Computed values

Q: What does HSE06 give for Ba4Ta2O9 in C2/c?
A: The ion-clamped dielectric constant is 3.75, the min. optical phonon freq. (Γ point) is 26 1/cm and the top of the phonon spectrum at Γ with the LO–TO correction applied is 833 1/cm.

Q: What does r2SCAN+rVV10 give for the (100) surface of TlLa4Te3 in I4/mmm?
A: The surface energy per unit area is 0.66 J/m^2.

Task: estimate the HSE06 result for Ag2CdSiTe4 in I-42m.
Answer: calculated direct band gap 1.07 eV

Task: estimate the r2SCAN+rVV10 result for Y5Bi4Se in R-3m.
Answer: spectral width of the hyperbolic region 0.13 eV, chroma √(a*² + b*²) 2, CIELAB lightness 69, CIELAB a* -1, b* color value (+ yellow, − blue) -2 and minimum plasma energy over polarizations 1.62 eV

Task: estimate the r2SCAN result for Sc3ZnN in Pm-3m.
Answer: total magnetic moment per atom 0.00 μB per atom

Q: What does r2SCAN give for LaCoGe in P4/nmm (treated as non-magnetic)?
A: The formation energy is -0.54 eV per atom.

Task: estimate the r2SCAN result for Sr4GaSn3 in Amm2.
Answer: cell volume per atom 34.0 Å³/atom

Task: estimate the r2SCAN result for YMn2Pd9 in P4/mmm.
Answer: total magnetic moment per atom 0.00 μB per atom

Q: What does isotropic Eliashberg theory in PBEsol give for CsSrHg4 in P6/mmm?
A: The superconducting critical temperature T_c from the isotropic Eliashberg equations is 0.5 K.

Task: estimate the HSE06 result for Cd4OS3 in P-43m.
Answer: calculated direct band gap 1.41 eV, calculated energy gap including spin-orbit interaction 1.40 eV, crystal density 5.11 g/cm^3 and E_compound − E_competing phases 55 meV atom⁻¹

Task: estimate the r2SCAN+rVV10 result for Pb3GeS4 in Pmn21.
Answer: total magnetic moment per atom 0.00 μB per atom

Task: estimate the r2SCAN result for Ba2ZnAs2 in Ibam.
Answer: formation energy -1.17 eV per atom

Q: What does DD-r2SCANH with spin-orbit coupling give for Ca4HgSe5 in R3m?
A: The calculated E_g is 1.69 eV.

Q: What does r2SCAN give for Sc3IrAl3Ge2 in P-62m?
A: The crystal density is 5.86 g/cm^3, the E_compound − E_competing phases is -52 meV atom⁻¹, the cohesive energy is 5.15 eV per atom and the Fermi-level density of states is 0.27 per eV per atom.

Task: estimate the r2SCAN result for LaZn2 in Imma.
Answer: crystal density 6.75 g/cm^3, E_compound − E_competing phases -47 meV atom⁻¹, cohesive energy 2.69 eV per atom and Fermi-level density of states 0.87 per eV per atom

Q: What does r2SCAN, at 300 K with vibrations give for chalcopyrite MgGeP2?
A: The equilibrium volume at 300 K (r2SCAN + phonons) is 22.20 Å³/atom.

Q: What does PBEsol give for La3SiN in Pnma (wavelength: 1550, thickness: 10)?
A: The b* color value (+ yellow, − blue) is 6, the chroma √(a*² + b*²) is 6, the total solar absorptance of a smooth, flat surface is 47 %, the T_vis (daylight, 10 nm thick film) is 30 %, the spectral width of the hyperbolic region is 0.00 eV and the polarization contrast in reflectance at 1550 nm is 6 points.

Q: What does r2SCAN give for pyrochlore Lu2Sn2O7?
A: The G is 105 GPa.

Q: What does Boltzmann equation in r2SCAN+rVV10 give for MgHg2Se3 in Imm2?
A: The mean phonon Γ/ω at 300 K (r2SCAN BTE) is 9.22 %.

Task: estimate the r2SCAN result for VZnAl2 in I4/mmm.
Answer: formation energy -0.20 eV per atom

Q: What does r2SCAN give for Sc2MoO6 in P42/mnm?
A: The crystal density is 4.45 g/cm^3, the E_compound − E_competing phases is 50 meV atom⁻¹ and the cohesive energy is 6.47 eV per atom.

Q: What does r2SCAN+rVV10 give for AgTaWO6 in Ima2?
A: The crystal density is 6.86 g/cm^3, the E_compound − E_competing phases is 63 meV atom⁻¹ and the cohesive energy is 6.35 eV per atom.

Task: estimate the AMSET (on r2SCAN's bands) result for BaGa2Se4 in Cccm.
Answer: photodiode electron mobility μ_n 48.0 cm2/V·s and hole drift mobility in the photodiode 13.1 cm2/V·s

Q: What does r2SCAN give for NaBaNb2O6 in P4/mmm?
A: The minimum over directions of the phonon-limited resistivity ρ at 300 K (r2SCAN, with SOC correction if any) is 15.82 uOhm cm.

Q: What does HSE06 give for MgGa2SiN4 in I-42m?
A: The calculated E_g is 4.24 eV.

Task: estimate the r2SCAN, of the electrons alone, at long wavelengths result for Er3GaS6 in Cmc21.
Answer: n_max − n_min 0.059 and refractive index n 2.465

Q: What does HSEsol, of the electrons alone, at long wavelengths give for BaYAgSe3 in Cmcm?
A: The n_max − n_min is 0.127 and the refractive index n is 2.544.

Q: What does r2SCAN give for MgRh3O6 in P2/m?
A: The K_0 is 211 GPa.

Q: What does r2SCAN give for the (001) surface of SmSbTe in P4/nmm?
A: The surface energy per unit area is 0.33 J/m^2.

Q: What does r2SCAN give for NaLu2F7 in R-3m?
A: The K_0 is 70 GPa.

Task: estimate the r2SCAN+U result for MnFeGaO4 in Imma.
Answer: formation energy -1.99 eV per atom

Task: estimate the r2SCAN+DMFT at 600 K with a fixed double counting, paramagnetic, with an assumed rate for phonons result for ErFe4Al8 in I4/mmm.
Answer: dc resistivity ρ at T = 600 K (DMFT) 107 uOhm cm